optB88-vdW//r²SCAN+rVV10 gives (2,4-dimethylpentadienyl)(ethylcyclopentadienyl)ruthenium adsorbed on a full inhibitor layer of aniline (bound by aniline → C6H6N* + ½ H2; 1.9 per nm²) on clean (0001) facet of Ru (1.57 nm² surface unit cell) (remark: not checked against measurements) a molecular adsorption energy (negative if bound) of -1.14 eV.
TASK gives an O vacancy near the interface of amorphous Al2O3 on amorphous In3GaZn2O8 (3.2 Å into the amorphous Al2O3 from interface 2, at a site bonded to 3 Al) (remark: one site in one model; shallow levels aren't counted; a nearby site is lower; a lower state of another sort isn't counted; a lower structure may be missing) an only stable charge state within the gap of amorphous In₃GaZn₂O₈ of 2 e.
rev-vdW-DF2 on r²SCAN+rVV10 geometries gives the reaction P=O + NH3 → P(NH2)-OH of one molecule with one P=O bond in P-doped silica glass (PSG, atomic P/Si = 1/8, Si₃₂P₄O₇₄ supercell) (mean of representative bonds, n = 3) (remark: barely checked against measurements; the glass is a bond-switching model; probably about 0.2 eV too low, to judge by coupled cluster on molecules) a barrier height ΔE‡ relative to the infinitely separated molecule and glass of 1.34 eV.
PBEsol (partly with r²SCAN force constants) + T-matrix and Boltzmann transport gives substitutional Ge on the As site (Ge(As)) in GaAs (N_defect = 1e20 cm^-3, charge state -1, free-carrier scattering omitted) (remark: the same calculation in r2SCAN missed its lab check on dopants that give free carriers; the defect's scattering is probably a little low; the change in the bonds probably reaches beyond the atoms calculated) a phonon thermal conductivity at room temperature with defect-induced force-constant changes but no mass difference of 33.2 W/m·K.
HSE06 predicts that Si substituting for Hf in free-standing monolayer 1T-HfS₂ (remark: such sites, shapes and spins missed their lab check) has a total spin moment, charge state 0 of 0.0 μB, a minimum Si–S distance for defect charge 0 of 2.34 Å, a Bader (QTAIM) charge of the Si atom, q = 0 of 2.48 e, a total spin moment, charge state -1 of 1 μB, a minimum Si–S distance for defect charge -1 of 2.37 Å and a Bader (QTAIM) charge of the Si atom, q = -1 of 2.16 e.
r²SCAN-D4/SMD//B3LYP-D4 with no outer waters and a literature proton hydration energy predicts that the reaction of [TaO(OH)₃(H₂O)₂] with H⁺ and Br⁻ in water to give [TaBr(OH)₄(H₂O)] and H₂O (remark: not checked against measurements, and ωB97M-V/SMD's mean absolute error on binding constants is 8.1 log units) has a log K at 25 °C of 5.4.
r²SCAN+rVV10 with HSE06 band edges predicts that interstitial Mg in h-BN (P63/mmc) (in the growth that favours it most, with chemical potentials relative to the elements of 0 eV for Mg) (remark: a lower state may be missing; not checked against measurements) has an E_form at the VBM (q = +1) of 0.99 eV.
PBEsol predicts that Os grown pseudomorphically on Al(111) (remark: the same calculation in r2SCAN+rVV10 missed its lab check on wetting) has a ΔE per atom for adding monolayer 1 from unstrained bulk metal (< 0 for wetting) of 0.87 eV, a film growth energy per atom for monolayer 2, referenced to the relaxed bulk metal of 0.31 eV, a film growth energy per atom for monolayer 3, referenced to the relaxed bulk metal of -0.13 eV, a change in surface energy on adding the first monolayer, relative to the bulk metal of 1.99 J m⁻², a first-layer binding energy per atom with respect to isolated gas-phase atoms (positive if bound) of 8.59 eV and an energy per atom for the first ML to go subsurface, under the outermost substrate layer of -1.18 eV.
RPBE//rev-vdW-DF2 predicts that the reaction SiN(CH3)2* + H* → HN(CH3)2* + Si* on Si-terminated hexagonal MoSi2(10-11) (remark: the saddle is only one stage's, and another may be higher; DFT didn't follow the whole path) has an activation barrier with respect to the separately adsorbed reactants of 1.14 eV.
r2SCAN predicts that an O atom (bonded to 3 In; 3.33 Å from the defect) at an O vacancy (charge +2; the missing O was bonded to 3 In; nearest metals In at 2.5 Å, In at 2.7 Å, In at 2.8 Å, In at 2.9 Å and In at 3.6 Å) in amorphous In₂O₃ (remark: such values missed their lab check; a learned potential made the glass) has a ¹⁷O C_Q of 5.66 MHz and an EFG asymmetry parameter η of 0.36.
harmonic transition-state theory on optB88-vdW//rev-vdW-DF2 gives C–C bond scission (C2* → 2 C*) on the Ni–Si-terminated (111) surface of NiSi (remark: the same calculation in rev-vdW-DF2 missed its lab check on barriers; the surface itself rearranges) a log10 of the reverse rate constant in s⁻¹ at 300 °C, per site at unit coverages of -0.3.
B2GP-PLYP-D3(BJ)//ωB97X-D3(BJ) predicts that the gas-phase electron-impact dissociative ionization GaH₃(CO) + e⁻ → CO⁺ + GaH₃ + 2e⁻ (remark: not checked against measurements) has a thermodynamic threshold (T = 0 K) of 14.34 eV.
harmonic transition-state theory on optB88-vdW//rev-vdW-DF2 predicts that the reaction of adsorbed CH with adsorbed O to form adsorbed OH and adsorbed C on Mo(110) (remark: the same calculation in rev-vdW-DF2 missed its lab check on barriers) has a common logarithm of the rate constant of the forward reaction in s⁻¹ per site, at 200 °C and unit coverages of -8.3, a common logarithm of the rate constant of the forward reaction in s⁻¹ per site, at 300 °C and unit coverages of -4.5, a common logarithm of the rate constant of the forward reaction in s⁻¹ per site, at 400 °C and unit coverages of -1.9 and a log10 of the reverse rate constant in s⁻¹ at 300 °C, per site at unit coverages of 5.9.
ωB97M-V/SMD//B3LYP-D4 gives the first reaction intermediate formed when the OH⁻ ion cleaves the Ge-Sn bond of GeF₃-SnH₃ (a model cluster for GeSn) in aqueous solution (3 further explicit waters, etchant at 1 mol/L, associative path; at this point: adduct) a Ge-Sn WBO (bond to leaving group) of 0.87, an IAO charge on the central Ge atom of 1.36 e, a leaving-tin IAO charge of 0.54 e and a Ge-O Wiberg bond order (new bond) of 0.71.
ωB97M-V/SMD//B3LYP-D4 with 12 explicit outer waters predicts that aqueous [WF7]⁻ (capped octahedral, singlet) has a total IAO charge on the outer water molecules of -0.10 e.
ωB97M-V/C-PCM//B3LYP-D4 predicts that the aqueous cleavage of the B-O bond of [B(OH)F2-OSiH3]⁻ (a cluster model of borosilicate glass) by acid hydrolysis with H3O⁺ (microsolvated by 3 additional H2O, c(etchant) = 1 mol/L, dissociative path) (remark: this method missed its lab check) has a G_rel of the reactant complex (RC) at 25 °C, with the infinitely separated reactants set to zero of -9.4 kJ/mol, a Gibbs energy of the first transition state relative to the separated reactants (B-O breaks, 25 °C) of 35.1 kJ/mol, a ΔG(intermediate) vs. separated reactants (bond broken, site left vacant, 25 °C) of 30.3 kJ/mol and a relative Gibbs energy of the post-reaction complex (25 °C, separated reactants as zero) of 2.8 kJ/mol.
scalar-relativistic LDA gives a free pair of neutral silicon and potassium atoms (lowest state found, classical two-body scattering using the repulsive portion of V(R), COM collision energy) (remark: not checked against measurements) a transport cross section at 100 eV of 3.35 Å², a transport cross section at 300 eV of 1.80 Å², a transport cross section at 1000 eV of 0.776 Å² and a transport cross section at 3000 eV of 0.332 Å².
r²SCAN+rVV10 on rescaled rev-vdW-DF2 geometries predicts that a single substitutional Hf impurity in the surface plane of Rh(110) (remark: the same calculation in rev-vdW-DF2 missed its lab check on pure metals) has an E_f(Hf_Rh) with respect to solid Hf and Rh of -2.95 eV and an energy change on moving the impurity to this site from an equivalent site 5.2 Å below the surface of -0.27 eV.
r²SCAN+rVV10 predicts that a shorted capacitor of wurtzite Al0.67Sc0.33N (0001) between Al-ended CoAl(001) electrodes (8 cation planes thick, ordered alloy with zigzag chains of the rarer cation, CsCl-type CoAl strained to fit the film, abrupt single-domain model, planes counted from the interface that the polarization points away from) (remark: not checked against measurements) has a polar cation–anion offset (out of plane, cation plane no. 1) of 0.55 Å, a polar cation–anion offset (out of plane, cation plane no. 2) of 0.53 Å, a polar cation–anion offset (out of plane, cation plane no. 3) of 0.53 Å, a polar cation–anion offset (out of plane, cation plane no. 4) of 0.53 Å, a polar cation–anion offset (out of plane, cation plane no. 5) of 0.53 Å and a polar cation–anion offset (out of plane, cation plane no. 6) of 0.53 Å.
LAK on r²SCAN geometries gives an O atom (bonded to 2 Ga and 1 Zn at 1.80 to 1.99 Å) in amorphous Ga-Zn oxide (Ga:Zn = 2:1) (defect-free, quenched sample 2) (remark: such values missed their lab check; a learned potential made the glass) a ¹⁷O C_Q of 5.90 MHz.
HSE06 on r²SCAN geometries gives an O atom (bonded to 1 In and 3 Zn; 3.82 Å from the defect) at an O vacancy holding one H (charge -1; as H on metal; the missing O was bonded to 1 In and 3 Zn; nearest metals Zn at 2.0 Å, Zn at 2.1 Å, Zn at 2.4 Å, In at 2.5 Å and Zn at 3.1 Å) in amorphous In-Zn-O with In:Zn = 1:3 (remark: such values missed their lab check; a learned potential made the glass; it may ionize in a larger cell; metals trap two of the electrons, and in HSE06 such forms are almost never as stable as charge +1; includes a lasting rearrangement of the glass) a ¹⁷O C_Q of 1.49 MHz.
r2SCAN predicts that a Zn atom (bonded to 4 O; 3.37 Å from the defect) at an O vacancy holding one H (charge +1; as H on metal; the missing O was bonded to 2 Ga and 1 Zn; nearest metals Ga at 1.7 Å, Ga at 1.8 Å, Zn at 3.4 Å, Ga at 3.9 Å and In at 3.9 Å) in amorphous InGaZnO4 of low density (5.24 g/cm³) (remark: not checked against measurements; a learned potential made the glass; without the cell's charged background, about 0.2 eV higher per unit of positive charge; with the core hole its sign may differ) has a Zn 1s XPS binding energy shift (initial-state approximation) referenced to the mean of all Zn sites in the defect-free film of -0.17 eV and a ΔEB(Zn 1s, initial state) with respect to the same site in the defect-free cell of -0.09 eV.
CCSD(T)//PBE0-D3(BJ) predicts that the gas-phase reaction Pb(OEt)2 → Pb(OH)(OEt) + C2H4 (remark: not checked against measurements) has an enthalpy of activation at 298 K (one step) of 252.0 kJ/mol.
PBE0-D3(BJ)//ωB97X-D3(BJ) gives gaseous FeCp(CO)2⁻ (singlet, anion of: dicarbonyl(cyclopentadienyl)iron) (remark: the triplet is spin-contaminated, so the true gap may differ much) a S–T gap E_triplet − E_singlet (without ZPVE) of 0.56 eV.
rev-vdW-DF2 predicts that the band of the O-C stretch of CH3 bonded to O (mixed with the Si-O stretch of O bonded to C and Si; skeletal bend at Si bonded to four O; 8 modes per cell) on low-cristobalite SiO₂(101) (OCH₃ coverage: 4.9 nm⁻²) (1.6 nm² supercell) (remark: not checked against measurements) has an IR intensity per cell with the field normal to the surface of 520 km/mol.
RPBE gives Sc on Al's site in B2 RuAl (Pm-3m) (remark: not checked against measurements) an isotropic elastic dipole (positive for lattice expansion) of 7.8 eV.
r²SCAN+rVV10//rev-vdW-DF2 predicts that the reaction Ni(CH2CHCH2)(Cp)* → Ni(CH2CHCH)(Cp)* + H* on Ni-terminated δ-Ni2Si(100) (axes b < a < c) (remark: this method puts whole depositions too far uphill) has a reaction energy with each species adsorbed separately of 0.12 eV.
r2SCAN gives C15 ScIr2 (Fd-3m) (r2SCAN structure) (remark: the lattice has imaginary phonons at 295 K in one or more functionals) a G/A (ballistic) across (001) of 0.391 ×10¹⁵ S/m², a G/A (ballistic) across (110) of 0.372 ×10¹⁵ S/m² and a G/A (ballistic) across (111) of 0.373 ×10¹⁵ S/m².
r²SCAN on r²SCAN+rVV10 geometries predicts that N impurity replacing O at the 180° DW on (110) in the polar o-phase (Pca2_1) of Hf₀.₅Zr₀.₅O₂ (with the tetragonal pattern reversed and the polar layers in register, cations ordered in planes that alternate along c, charge -1, defect at (0.25, 0.75, 0.25) of the non-polar parent's cell, 3-fold O site, one defect per 74 Å² of wall, wall moving with oxygen crossing the cation plane) (remark: not checked against measurements; depends on the cell's width; uncorrected for its images' field, which can attract the wall) has an easier-direction activation barrier for a domain-wall step across the defect of 0.237 eV, an activation energy for the domain wall to step through the defect (harder direction) of 0.362 eV, an overall activation energy for the domain wall to cross the defect, easier direction of 0.387 eV and a maximum cumulative energy rise as the domain wall passes the defect, harder direction of 0.388 eV.
transition-state theory on r²SCAN+rVV10 predicts that the reaction MoOCl4 → MoOCl3* + Cl* on bare WC(0001), ending in W (supercell area 0.88 nm², p_gas = 10 Pa) (remark: this method missed its lab check on sticking probabilities; an upper limit; no saddle was found) has a log10 of the site-normalised net rate (s⁻¹) at 150 °C, parallel reactions not considered of 4.2, a log10 of the site-normalised net rate (s⁻¹) at 250 °C, parallel reactions not considered of 4.2, a log10 of the site-normalised net rate (s⁻¹) at 350 °C, parallel reactions not considered of 4.1 and a log10 of the site-normalised net rate (s⁻¹) at 450 °C, parallel reactions not considered of 4.1.
r²SCAN ΔSCF on r²SCAN+rVV10 geometries predicts that a Ti atom (bonded to 4 Br) of gaseous titanium tetrabromide (TiBr4) (one molecule in free space) (remark: its calibration, in a metal, may not carry over; less sure for a transition metal in a compound) has a Ti 2p3/2 ionization potential (IP, relative to vacuum, aligned to one experimental line) of 464.14 eV.
scalar-relativistic r²SCAN predicts that an isolated pair of neutral Si and Ag atoms (lowest electronic state found, the interaction energy over the bare nuclei's repulsion) (remark: not checked against measurements) has a screening function φ(0.2 Å) of 0.247, a screening function φ(0.25 Å) of 0.189, a screening function φ(0.3 Å) of 0.150, a screening function φ(0.35 Å) of 0.122, a screening function φ(0.4 Å) of 0.0987 and a screening function φ(0.45 Å) of 0.0795.